mBEEF run on AlB2-type ZrB2 in P6/mmm, Ir substituting for Zr, 1 in 8 finished: density of states within about 0.4 eV of the Fermi level = 0.216 states/eV per atom